| Formula | Space group | Case | Method | Remark | Result |
|---|---|---|---|---|---|
| potassium hydrogen disilicate (KSi₂O₄(OH)) | C2/m, No. 12 | - | r²SCAN | - | formation energy per atom -2.58 eV atom⁻¹ |
| P | C2/m | (010) surface | r²SCAN+rVV10 | - | surface formation energy 0.14 J/m^2 |
| LiMo₂(PO₄)₃ | C2, No. 5 | - | r²SCAN+U | - | max. atomic moment 1.11 Bohr magnetons; magnetisation μ_0M 0.00 T; FM stabilisation energy against the most favourable competing order -5 meV per magnetic atom |
| Sr₆Mg₇H₂₆ | C2/m, No. 12 | - | r²SCAN | - | formation energy per atom -0.47 eV atom⁻¹ |
| Co4InGe3 | R3 | - | r²SCAN+DMFT at 600 K with a fixed double counting | - | DMFT magnetic-ion character of the band-edge states (lesser of the two edge values, 0 if there is no gap or a broad band defines it) 0.00 %; site-averaged persistent magnetic moment μ_Co in DMFT 0.27 Bohr magnetons |
| (311)-oriented spinel cadmium indium oxide surface | Fd-3m, No. 227 | - | r²SCAN+rVV10 | may be polar | surface formation energy 1.54 J/m^2 |
| ZrTi3 | P63/mmc | (20-21) surface | r²SCAN | - | electron work function 3.86 eV |
| praseodymium indate (PrInO₃) | Pnma, No. 62 | - | r²SCAN+rVV10 | - | bulk modulus K 168 GPa |